First-principles data

RbAg5F8 (C2/m) by r2SCAN meta-GGA => saturation magnetization 0.11 T, spin polarization at the Fermi level -100 %
RbBe2CrF8 (R-3) by r2SCAN+U => saturation magnetization 0.22 T
Ce4Rh4Si3 (C2/c) by r2SCAN meta-GGA => saturation magnetization 0.19 T, spin polarization at the Fermi level 50 %
Mn3Sn (Pmmn) by r2SCAN meta-GGA => saturation magnetization 0.56 T, spin polarization at the Fermi level -62 %
Bi25FeO39 (R3) by r2SCAN+U => saturation magnetization 0.054 T
Ce3Pu2O9 (I-4m2) by r2SCAN meta-GGA => saturation magnetization 0.57 T, spin polarization at the Fermi level 100 %
LiCuNpO4 (Imma) by r2SCAN+U => saturation magnetization 0.13 T, spin polarization at the Fermi level 93 %
CrCo3 (I4/mmm) by r2SCAN meta-GGA => saturation magnetization 0.34 T, spin polarization at the Fermi level -71 %
Ti3VGa2 (P-3m1) by r2SCAN meta-GGA => saturation magnetization 0.069 T, spin polarization at the Fermi level -30 %
Ca2NiPd3Ga4 (P-4m2) by r2SCAN meta-GGA => saturation magnetization 0.014 T, spin polarization at the Fermi level 1 %
LiCr2AsO6 (R3) by r2SCAN+U => saturation magnetization 0.73 T
NiPt3 (Pnma) by r2SCAN meta-GGA => saturation magnetization 0.39 T, spin polarization at the Fermi level -43 %
GdRh3 (P63/mmc) by r2SCAN meta-GGA => saturation magnetization 1.18 T, spin polarization at the Fermi level 3 %
C15 CePt2 by r2SCAN meta-GGA => saturation magnetization 0.20 T, spin polarization at the Fermi level 31 %
KLiU2S4 (Cmcm) by r2SCAN meta-GGA => saturation magnetization 0.35 T
Sr3YIr8 (R3m) by r2SCAN meta-GGA => saturation magnetization 0.079 T, spin polarization at the Fermi level -18 %
Y5Sb3 (P63/mcm) by r2SCAN+rVV10 => saturation magnetization 0.066 T, spin polarization at the Fermi level -14 %
V2CrCoIr2Al2 (P-4m2) by r2SCAN meta-GGA => saturation magnetization 0.11 T, spin polarization at the Fermi level 100 %
C12H16Cl2CuN4O8 (P-1) by r2SCAN+rVV10 => saturation magnetization 0.029 T
UPuFeRu (F-43m) by r2SCAN meta-GGA => saturation magnetization 0.46 T, spin polarization at the Fermi level 36 %
Ce2HfVN5 (Cmc21) by r2SCAN meta-GGA => saturation magnetization 0.18 T, spin polarization at the Fermi level 85 %
Rb2YbNb2O7 (I4/mmm) by r2SCAN meta-GGA => saturation magnetization 0.018 T, spin polarization at the Fermi level -88 %
CaFe2O2(PO4)2 (Fddd) by r2SCAN+U => saturation magnetization 0.57 T, spin polarization at the Fermi level 100 %
Ti2Pd3Sb (C2/m) by r2SCAN meta-GGA => saturation magnetization 0.18 T, spin polarization at the Fermi level 18 %